| compound | space group | theory | result |
|---|---|---|---|
| tetragonal SrRu2Si2 | I4/mmm | PBE | volume 18.5 Å³ per atom |
| trigonal Cs2TeO3 | P321 | HSE06 | calculated band gap 4.71 eV |
| NV⁻ in diamond at (+2, +2, −1)% strain | - | r2SCAN hyperfine tensor | dipolar coupling b of ¹³C at C1 28.5 MHz |
| monoclinic TlAg2AuTe2 (1 0 -1) surface | C2/m | r2SCAN+rVV10 | surface energy 0.39 J/m² |